Calculations on the band of the rock of CH3 bonded to C (mixed with the Si-O stretch of O bonded to Al and Si; the 2nd highest in wavenumber of 5 such; 3 modes per cell) at the reacting site after the step O-SiMe3* + [AlMe2(OiPr)]2 → O-Al2Me3(OiPr)2* + SiMe4 (earlier: SiMe3(NMe2) binds at O-H and loses NMe2 as HNMe2) on α-cristobalite SiO2(101) with a single-silanol density of 4.9 nm⁻² (computational cell 1.6 nm² in area) with r2SCAN+rVV10 (remark: not checked against measurements; the product may have lower forms) yield an IR band intensity per simulation cell (electric field along the surface normal) of 230 km/mol.
With r2SCAN+rVV10, we obtain for the band of the Ge-H stretch of GeH2 bonded to Ge (mixed with the antisymmetric Ge-H stretch of GeH2 bonded to two Ge; the higher in wavenumber of 2 such; one mode per cell) at the reacting site after the step Ge2H6(g) → Ge2H5* + H* (at the two atoms of one dimer (bare Si and bare Ge)) on clean 2×1-reconstructed Si(001) surface (computational cell 2.4 nm² in area) (remark: not checked against measurements; the product may have lower forms) an IR band intensity per simulation cell (electric field along the surface normal) of 2.3 km/mol.